Nd2O9Ti3 (No. 165) by HSE (remark: 4f levels left out) -> calculated bandgap 3.81 eV
Ca2F6Pb (No. 164) by r2SCAN+rVV10 -> calculated bandgap 5.10 eV
C8Ti12Tl5 (No. 187) by r²SCAN -> calculated bandgap 0.00 eV
Cd3Cu8EuGe4Se12Te4 (No. 6) by HSE -> calculated bandgap 0.73 eV
Ge3Hf2SeZn (No. 129) by r²SCAN -> calculated bandgap 0.00 eV
LiO2Ta (No. 166) by HSE -> calculated bandgap 2.70 eV
Gd5O12Ru2 (No. 12) by HSE -> calculated bandgap 2.11 eV
NaNpO4 (Cmmm) by r²SCAN -> calculated bandgap 1.28 eV
F7NbXe (No. 2) by DD-RSH-CAM with spin-orbit coupling -> calculated bandgap 7.77 eV
Al24HMo9 (No. 8), spin-paired calculation by r²SCAN -> calculated bandgap 0.00 eV
N5Tb4Zr2 (No. 164) by r²SCAN (remark: 4f levels left out) -> calculated bandgap 0.00 eV
Mg10N24OTeW6Zn10 (No. 143) by an optimally tuned hybrid with spin-orbit coupling -> calculated bandgap 3.89 eV
Pt4HgSn7H (R3m), no spin by r²SCAN -> calculated bandgap 0.00 eV
tetragonal thallium indium diselenide by HSE -> calculated bandgap 1.10 eV; vs expt.: band gap 1.2 eV (indirect)
AcKTe2 (No. 227) by HSE -> calculated bandgap 2.41 eV
Al14P8Te9 (No. 4) by HSE -> calculated bandgap 1.89 eV
F16SeW3 (No. 1) by DD-RSH-CAM with spin-orbit coupling -> calculated bandgap 4.04 eV
CdF6HgK2 (No. 14) by DD-RSH-CAM with spin-orbit coupling -> calculated bandgap 7.34 eV
Al2AsP (No. 26) by HSE -> calculated bandgap 2.36 eV
Ga2O3 (gallium oxide) (No. 164) by DD-r2SCANH with spin-orbit coupling -> calculated bandgap 3.04 eV; vs expt.: Ga2O3 (monoclinic, C2/m): band gap 4.9 eV
InLi3O3 (No. 1) by HSE -> calculated bandgap 4.80 eV
SrBe2N2 (I4/mcm) by HSE -> calculated bandgap 3.06 eV
F30In4Li2NaRh5 (No. 147) by HSE -> calculated bandgap 3.25 eV
LuZnBe(PO4)F4 (Cm) by HSE -> calculated bandgap 6.53 eV
Al3N4Y (No. 26) by HSE -> calculated bandgap 3.79 eV
calcium carbide-II by PBE0 -> calculated bandgap 4.03 eV
GdMnSc22Se24Te12 (No. 25) by HSE -> calculated bandgap 0.09 eV
AlBaLaO5Sr (No. 46) by HSE -> calculated bandgap 5.49 eV
Be12PoSe15Zn4 (No. 160) by r2SCANh -> calculated bandgap 3.15 eV
BeMg3Te5Zn (No. 1) by HSE -> calculated bandgap 3.18 eV
Na3C26(BH4)2 (P3) by HSE -> calculated bandgap 0.00 eV
Ba8CoFe3S16 (No. 6) by r2SCAN+rVV10 -> calculated bandgap 0.00 eV